1. SrMg2H6 (P4/mmm), at 8 GPa: MS2 computed direct band gap 3.263 eV